Computed values

In2AsP (space group Imm2); DFT-HSE06 (remark: doubtful: it includes the strain energy of another functional's geometry); total energy with respect to the P4/nmm-ordered phase 2.650 meV atom⁻¹
Co$_{2}$VGeSi$_{2}$ (space group P4/mmm, #123); DFT (LDA); magnetic moment per atom 0.00 μB per atom